Compound	Space group	Method	Result
AlScY	P-62m	r²SCAN	shortest Sc–Al bond length 2.88 angstrom; shortest Y–Al bond length 3.17 angstrom
ZrMnBa2O6	Fm-3m	r2SCAN+U	shortest Mn–O bond length 1.94 angstrom; shortest Zr–O bond length 2.10 angstrom; shortest Ba–O bond length 2.86 angstrom
BaRuRhGe2	I-4m2	r²SCAN	shortest Rh–Ge bond length 2.43 angstrom; shortest Ru–Ge bond length 2.43 angstrom; shortest Ba–Ge bond length 3.49 angstrom
AgVCl6	R-3	r²SCAN	shortest V–Cl bond length 2.27 angstrom; shortest Ag–Cl bond length 2.67 angstrom
Hf2NiP2	P63/mmc	r²SCAN	shortest Ni–P bond length 2.15 angstrom; shortest Hf–P bond length 2.58 angstrom
Ir3CoFe	R3m	r²SCAN	shortest Co–Ir bond length 2.58 angstrom; shortest Fe–Ir bond length 2.61 angstrom
Au3V12Ge	Pmmm	r²SCAN	nearest-neighbour spacing d(V–V) 2.38 angstrom; shortest V–Ge bond length 2.66 angstrom; shortest V–Au bond length 2.71 angstrom
IrNiCa2Sb2	Ibam	r²SCAN	shortest Ni–Sb bond length 2.59 angstrom; shortest Ir–Sb bond length 2.71 angstrom; shortest Ca–Ir bond length 3.05 angstrom